a-In–Ga–Zn–O with cation ratio In:Ga:Zn = 1:4:1, Ga atom (neighbours O at 1.84, 1.86 and 1.86 Å; nearest metal Ga at 2.66 Å; 1.75 Å from the defect) with the most spin in its sphere at an O vacancy with one H 3.0 Å away (charge 0; as a hydroxyl; the missing O was bonded to 1 In and 2 Ga; the metals nearest to the vacant site are Ga at 1.4 Å, In at 1.7 Å, Ga at 1.7 Å, Ga at 3.3 Å and Ga at 3.4 Å) by HSE06 on r2SCAN geometries (remark: not checked against measurements; a learned potential made the glass; it may ionize in a larger cell; this method's Ga and In couplings were 30 to 70% too small in two measured radicals; the isotropic part lacks core polarization) => Fermi contact term of the ⁶⁹Ga nucleus 1900 MHz, ⁶⁹Ga hyperfine tensor principal component with the smallest absolute value 1850 MHz, intermediate-magnitude principal component of the gallium-69 hyperfine interaction 1851 MHz, ⁶⁹Ga hyperfine tensor eigenvalue of greatest magnitude 1998 MHz